Computed values

Task: estimate the DFT (PBEsol) result for Mn2BiS in R-3m.
Answer: density of states within about 0.2 eV of the Fermi level 0.613 states/eV per atom, mean Fermi velocity 3.881 10⁵ m/s, spin polarisation near the Fermi level -20.02 %, shear modulus (Hill average) 36.93 GPa, Young's modulus (Hill average) 93.50 GPa and elastic constant C11 109.9 GPa

Q: What does TM give for AuAg2Zn in I-4m2 (on the lattice of AuCu2Zn)?
A: The density of states within about 0.2 eV of the Fermi level is 0.255 states/eV per atom and the mean Fermi velocity is 12.56 10⁵ m/s.

Task: estimate the AM05 result for C₅V₂W₃ in Amm2, orthorhombic.
Answer: density of states within about 0.2 eV of the Fermi level 0.614 states/eV per atom

Q: What does r2SCAN meta-GGA give for AlPt₆Sc in P4/mmm, tetragonal?
A: The density of states within about 0.2 eV of the Fermi level is 0.612 states/eV per atom.

Q: What does rev-vdW-DF2 give for Cd₅Rb in P6/mmm, hexagonal?
A: The density of states within about 0.2 eV of the Fermi level is 0.436 states/eV per atom.

Q: What does DFT (PBEsol) give for GaHfIr₂ in I4/mmm, tetragonal?
A: The density of states within about 0.2 eV of the Fermi level is 0.226 states/eV per atom, the mean Fermi velocity is 8.745 10⁵ m/s, the shear modulus (Hill average) is 94.05 GPa, the Young's modulus (Hill average) is 249.4 GPa, the elastic constant C11 is 311.3 GPa and the elastic constant C12 is 208.8 GPa.

Q: What does r2SCAN meta-GGA give for IrNb₃Ni₂ in P4/mmm, tetragonal (on the lattice of Nb3IrPt2)?
A: The density of states within about 0.2 eV of the Fermi level is 0.980 states/eV per atom.

Task: estimate the mBEEF result for CuMg₂Zr in P4/mmm, tetragonal.
Answer: density of states within about 0.2 eV of the Fermi level 0.737 states/eV per atom and mean Fermi velocity 4.813 10⁵ m/s